Simulation summary

According to DFT (PBEsol), BiCuO2 (P2/c, No. 13) has a magnetic moment per atom of 0.00 μB per atom.
According to r²SCAN+rVV10, AcAuSb2 (P4/nmm) has a magnetic moment per atom of 0.00 μB per atom.
At the DFT (r2SCAN) level, ZrBeSiAs (P4/nmm) shows a magnetic moment per atom of 0.00 μB per atom.
At the DFT (r2SCAN) level, Zn6Ge3Se5S7 (Cm, No. 8) shows a magnetic moment per atom of 0.00 μB per atom.
According to DFT (PBEsol), NiRhH2 (C2/m, No. 12) has a magnetic moment per atom of 0.00 μB per atom.
At the r²SCAN+rVV10 level, Rb4Sr2Sb2O (I4/mmm, No. 139) shows a magnetic moment per atom of 0.00 μB per atom.
According to r²SCAN+rVV10, Hg3Te2F2 (I213, No. 199) has a magnetic moment per atom of 0.00 μB per atom.
According to DFT (r2SCAN), Tb2Pd3CuP4 (C222, No. 21) (remark: 4f moments left out) has a magnetic moment per atom of 0.00 μB per atom.
According to DFT (r2SCAN), Li2PdPtH2 (P4/mmm, No. 123) has a magnetic moment per atom of 0.00 μB per atom.
At the DFT (r2SCAN) level, Pd3PbSnS2 (R-3m, No. 166) shows a magnetic moment per atom of 0.00 μB per atom.
At the DFT (PBEsol) level, Pd3Pt2ZnSe (Pmm2, No. 25) shows a magnetic moment per atom of 0.00 μB per atom.
At the DFT (r2SCAN) level, K4PdH4Te (I4/mmm, No. 139) shows a magnetic moment per atom of 0.00 μB per atom.
At the DFT (r2SCAN) level, Li2SbO(PO4) (P4/ncc, No. 130) shows a magnetic moment per atom of 0.00 μB per atom.
According to r²SCAN+rVV10, Li2MgSn (F-43m) has a magnetic moment per atom of 0.00 μB per atom.
At the hybrid DFT (HSE06) level, Ca2BiAlO6 (R-3, No. 148) shows a magnetic moment per atom of 0.00 μB per atom.
According to r²SCAN+rVV10, YRh2Zn3 (P6/mmm) has a magnetic moment per atom of 0.00 μB per atom.